Calculated properties

| Crystal | Symmetry | Case | Method | Result |
|---|---|---|---|---|
| MgCdSTe | R3m | +0.5% biaxial strain in the (11-20) plane | DFT-PBE | energy relative to the unstrained cell 0.253 meV/atom; mean in-plane stress, positive in tension 0.358 GPa |
| elpasolite cesium silver indium chloride | - | +2% [111] uniaxial strain, lateral dimensions fixed | MACE-MPA-0+D3(BJ) (machine-learned potential) | energy relative to the unstrained cell 1.475 meV/atom; uniaxial stress, positive in tension 0.795 GPa |